orthorhombic Ta2VCo2Si3 in Cmcm; PBE; V/N 13.5 Å3/atom
orthorhombic CoAlCrS4 in Imma; r2SCAN; V/N 17.5 Å3/atom
CuCrO4 in Cmcm; r2SCAN; V/N 11.6 Å3/atom
orthorhombic VTcI6 in Fdd2; r2SCAN+rVV10; V/N 36.1 Å3/atom
tetragonal BaPbV2O6 in I4mm; r2SCAN; V/N 13.6 Å3/atom
monoclinic Be2MnN2 in C2/c; PBE; V/N 8.2 Å3/atom
tetragonal KCdAs in P4/nmm; r2SCAN+rVV10; V/N 26.9 Å3/atom
orthorhombic Sr8YNi in Cmcm; r2SCAN; V/N 48.4 Å3/atom
tetragonal YRhIrSi2 in P4/nmm; PBE; V/N 16.5 Å3/atom
orthorhombic Mo3O8 in Cmmm; r2SCAN+U; V/N 13.4 Å3/atom
monoclinic Na3LiPt2S6 in C2/m; PBE; V/N 18.9 Å3/atom
orthorhombic Cs2PdSb2 in Cmcm; PBE; V/N 41.2 Å3/atom
tetragonal Li2Mn3S4 in I-42m; PBE; V/N 19.6 Å3/atom
monoclinic Ba5Pb11F32 in Pm; PBE0; V/N 17.1 Å3/atom
SiB2O5 in C2; r2SCAN; V/N 14.2 Å3/atom
KPtBi in P213; r2SCAN; V/N 32.2 Å3/atom